DFT results

Compound; Symmetry; Case; Method; Remark; Result
bulk ZnF2; P42/mnm; etch reaction ZnF2(s) + H2(g) → ZnHF(g) + HF(g); ωB97M-V//r2SCAN+rVV10; only r2SCAN+rVV10 has a lab check's verdict; total reaction energy per atom removed 2.90 eV
intermediate complex in the ligand exchange Co(CH2CHCH2)(CO)3 + AlCl3 → CoCl(CO)3 + Al(CH2CHCH2)Cl2 in the gas phase; -; S = 0, new bonds formed and old bonds not yet broken; ωB97X-D3(BJ); -; "Al–C separation for the bond created by the reaction 2.04 Å; aluminum-carbon bond order from Mayer analysis for the bond that the reaction forms 0.86"
gas-phase reaction Si2H6 + HF → SiH3F + SiH4; -; -; ωB97M-V//PBE0-D3(BJ); "not checked against measurements; the barrier from the reactants' complex may be much higher"; "single-step enthalpy barrier at 298 K from separated reactants 140.1 kJ mol⁻¹; one-step Gibbs activation energy at 298 K and 1 bar with respect to the free reactants 179 kJ mol⁻¹; one-step Gibbs activation energy at 500 K and 1 bar with respect to the free reactants 205 kJ mol⁻¹; one-step Gibbs activation energy at 700 K and 1 bar with respect to the free reactants 232 kJ mol⁻¹"
AuAl; P21/m; Cl on Al's site, the 2e Al site whose nearest neighbor is Au at 2.61 Å, cell with β = 92°; r²SCAN; -; "ΔV_rel, 240-site supercell 11.8 Å3; distance from the point-defect atom to the closest gold atom 2.55 Å; Δr(Cl), displacement of the defect atom from the site centre 0.37 Å; Bader net charge of the chlorine atom forming the defect -0.56 e"
amorphous Al2O3 with 7.2 OH per nm²; -; "reaction [C5H9O2]* + Mo(CO)6 → [C5H9O2]Mo(CO)5* + CO at a full inhibitor layer of pivalic acid (bound by tBuCOOH + OH* → C5H9O2* + H2O; 3.6 per nm²), less one molecule per cell,, 1.11 nm² cell, gas at 10 Pa"; transition-state theory on r2SCAN+rVV10; "not checked against measurements; one patch of a glass that a learned potential made; the slab has a lower form; with estimated vibrations"; "Arrhenius Ea of the reaction from the adsorbed state at 250 °C 1.67 eV; log10 of the frequency factor for reaction of the adsorbed molecule in s⁻¹ at 250 °C 12.3; common logarithm of the forward reaction rate coefficient (per second, from the adsorbed state) at 250 °C -3.8; log10 of the back-reaction rate constant in s⁻¹ at 250 °C 7.8; Ea,des of the gaseous product at 250 °C (Arrhenius) 0.31 eV; log10 of the pre-exponential factor for product desorption in s⁻¹ at 250 °C 15.7"
standard-density a-SiO2 network prepared by the bond-switch technique; -; one CO2 molecule, guest stationary in the most stable position of one cell, its centre 2.97 Å from the nearest atom of the empty glass, nearest guest–host pair C–O at 2.98 Å; r2SCAN+rVV10; the glass is a bond-switching model; "7th largest harmonic wavenumber of the guest species with the host immobilized 50 1/cm; 8th largest harmonic wavenumber of the guest species with the host immobilized 50 1/cm"
TiSi2; Fddd; randomly placed B atoms on Si sites, 2.9 per 100 lattice sites, or 4% of the Si sites; PBEsol; -; "mass density 4.16 g cm⁻³; volume dilatation referred to a perfect lattice of as many sites (uncertain by no less than 0.5 percentage points) -1.0 %"
reaction Ru(C2H5)Cp(CO)2* + O* → Ru(cyclo[CCHCHCHCH])(C2H5)(CO)2* + OH* on Ru(10-15); -; -; optB88-vdW//rev-vdW-DF2; the same calculation in rev-vdW-DF2 missed its lab check; activation energy Ea (reference: reactants adsorbed separately) 1.41 eV
the aqueous conversion of [SbF2(OH)(H2O)2] (square pyramidal, singlet) to [SbF2(OH)(H2O)] (seesaw, singlet); -; balanced by liquid water; ωB97M-V/SMD//B3LYP-D4 with 12 explicit outer waters and a learned potential's vibrations; "not checked against measurements; unsure by about 10 kJ/mol; a structure keeps a stray imaginary mode"; standard Gibbs energy change (ΔG°, 25 °C) 13.0 kJ mol⁻¹
bare Cu(100) surface; -; reaction H2 → H* + H*, in-plane cell area 1.01 nm²; rev-vdW-DF2//r2SCAN+rVV10; not checked against measurements; reaction energy with the products still adsorbed, referenced to the separated reactants -0.31 eV
bare Mo(110) surface; -; "reaction MoO2Cl2 → MoO2Cl* + Cl* at a full inhibitor layer of trimethylamine (bound by NMe3 → C3H8N* + ½ H2; 3.3 per nm²), less one molecule per cell,, in-plane cell area 1.54 nm²"; rev-vdW-DF2//r2SCAN+rVV10; "not checked against measurements; an unconfirmed saddle; its electronic state is in doubt"; ΔETS (vs. separated reactants) -4.38 eV
interstitial C at the Σ7 (321)[-111] symmetric tilt grain boundary in CsCl-type RuAl; -; areal solute density 1/1.00 nm⁻²; RPBE; not checked against measurements; Rice-Wang change in work of separation per solute atom, solute at its most stable site on either fracture surface (negative if embrittling) -0.41 eV
gas-phase dissociative electron attachment e⁻ + Si(iBu)F3 → Si(iBu)F2 + F⁻; -; -; PBE0-D3(BJ)//ωB97X-D3(BJ); not checked against measurements; reaction threshold energy from thermochemistry at 0 K 3.55 eV
gas-phase dissociative ionization e⁻ + SiMe(vinyl) → SiMe + C2H3⁺ + 2 e⁻; -; -; r2SCAN-D4//ωB97X-D3(BJ); not checked against measurements; reaction threshold energy from thermochemistry at 0 K 12.14 eV
baddeleyite (zirconium oxide); -; defect pair of a carbon-for-oxygen substitution and a carbon-for-oxygen substitution (CO–CO), charge +4, at a 3-fold site of O, C1 symmetry, atom: the other of the defect's two C, with 1 C, 2 O and 3 Zr as neighbours; r²SCAN; -; "maximum eigenvalue of the atom's 3×3 on-site Hessian block (all other atoms frozen) 65.6 eV/Å²; self-force constant along the middle principal axis with the rest of the lattice frozen 37.8 eV/Å²; on-site force constant along the softest direction (all other atoms fixed) 20.3 eV/Å²"
digenite (Cu9S5); -; -; r²SCAN; -; "lattice parameter a (hexagonal setting) 3.850 Å; c (hexagonal axes) 48.111 Å"
In2Se3 monolayer (α-In2Se3 type); -; in a form with sixfold metals and the middle anion centred (AbCaB), on its own relaxed lattice; LDA; not checked against measurements; relative energy with respect to the polar structure 9.45 meV per 5-atom cell
P21/c ZrO2 with 6.25% of the cations replaced by Bi, charge-balanced by O vacancies at 1.56% site concentration; -; 0 GPa, Zr30Bi2O63 quasirandom supercell, single configuration; r2SCAN+rVV10; not checked against measurements; "shortest pseudocubic lattice parameter 5.138 Å; intermediate edge length of the pseudocubic cell 5.268 Å; longest edge of the pseudocubic cell 5.295 Å"
OH-covered wurtzite ZnO(10-10) with 3.0 terminal OH nm⁻², 3.0 bridging OH nm⁻² and 3.0 H2O nm⁻²; -; band of the O-H stretch of hydrogen-bonded OH bonded to three Zn (4 modes per cell), 1.3 nm² per periodic cell; PBEsol; -; mean bond length ⟨r⟩ of the stretching bonds 1.024 Å
amorphous HfO2 surface bearing 6.7 OH groups per nm²; -; "reaction O-H* + Hf(OtBu)4 → O-Hf(OtBu)3* + tBuOH (Hf(OtBu)4 = tetrakis(tert-butoxo)hafnium) at a full inhibitor layer of (dimethylamino)trimethylsilane (bound by SiMe3(NMe2) + H* → SiC3H9* + C2H7N; 2.5 per nm²), less one molecule per cell,, in-plane cell area 1.19 nm²"; r2SCAN+rVV10; one patch of a glass that a learned potential made; "reacting H-O distance at the transition state (shorter of two) 1.21 Å; longer forming-or-breaking H-O distance at the TS 1.22 Å; reacting Hf-O distance at the transition state (shorter of two) 2.18 Å; longer forming-or-breaking Hf-O distance at the TS 2.22 Å"
Fe2P-type dinickel phosphide; -; r²SCAN geometry; PBEsol + Boltzmann transport with a constant mean free path; "the same calculation in r2SCAN missed its lab check; a component's sign depends on the scattering that is assumed"; "ordinary RH at 295 K (H ∥ a, low-field limit, negative if electron-like) 1.35 ×10⁻¹⁰ m³/C; ordinary Hall resistivity per unit field ρH/B at 295 K for weak B along c (negative for electron-like conduction) 1.82 ×10⁻¹⁰ m³/C; orientationally averaged weak-field ordinary Hall coefficient at 295 K 1.51 ×10⁻¹⁰ m³/C"
SiCl* → Cl* + Si* step on silicon-terminated NbSi2(10-12); -; -; harmonic transition-state theory on r2SCAN+rVV10//rev-vdW-DF2; the same calculation in rev-vdW-DF2 missed its lab check on barriers; "log10 kf(200 °C) in s⁻¹ 3.1; log10 kf(300 °C) in s⁻¹ 4.8; log10 kf(400 °C) in s⁻¹ 5.9; log₁₀(k_−1/s⁻¹), reverse step, per site with θ = 1 for each reacting adsorbate, T = 300 °C 4.2"
O-deficient site (V_O) with added H close to the a-Al2O3/a-In3GaZn2O8 interface; -; 0.4 angstroms inside the In3GaZn2O8 (amorphous) from interface 1; r²SCAN; "one site in one model; a lower structure may be missing; the passivant doesn't stay bonded at the defect; its depth differs with its charge; not checked against measurements"; "binding energy relative to interstitial H 5.3 Å into amorphous In3GaZn2O8, bound positive, Fermi level at the amorphous In3GaZn2O8 valence band edge -0.90 eV; E_bind (> 0 if bound) relative to interstitial H 5.3 Å into amorphous In3GaZn2O8, EF at mid-gap (a-In3GaZn2O8) -0.90 eV; E_bind (> 0 if bound) relative to interstitial H 5.3 Å into amorphous In3GaZn2O8, EF at CBM (a-In3GaZn2O8) -0.90 eV"
aqueous Ge-O scission with HCl as the etching species (Ge(OH)3-OGe(OH)3 cluster for GeO2); -; associative route in 1 M pre-associated etchant with 3 extra explicit solvent waters; r2SCAN-D4/SMD//B3LYP-D4; "this method missed its lab check; the change with temperature is unreliable"; lg(k/s⁻¹) per bond from Eyring theory at 80 °C and c(preassociated etchant) = 1 mol/L 7.6